First-principles data

| crystal | system | method | remark | mean phonon-defect scattering rate from the force-constant change alone (2 THz) [ns⁻¹] | mean phonon-defect scattering rate from the force-constant change alone (3 THz) [ns⁻¹] | mean phonon-defect scattering rate from the force-constant change alone (4 THz) [ns⁻¹] | mean phonon-defect scattering rate from the force-constant change alone (6 THz) [ns⁻¹] | mean phonon-defect scattering rate from the force-constant change alone (8 THz) [ns⁻¹] | mean phonon-defect scattering rate from the force-constant change alone (12 THz) [ns⁻¹] |
|---|---|---|---|---|---|---|---|---|---|
| 4H-SiC | substitutional Cd on the Si site (CdSi), 4H, hexagonal silicon site, -2 charge state, defect density 1e20 cm⁻³, electron-phonon scattering neglected | PBEsol (partly with r2SCAN force constants) + T-matrix and Boltzmann transport | the same calculation in r2SCAN missed its lab check on dopants that give free carriers; the defect's scattering is probably a little low; from a small supercell, whose images affect the defect strongly | 0.085 | 0.47 | 1.9 | 38 | 120 | 73 |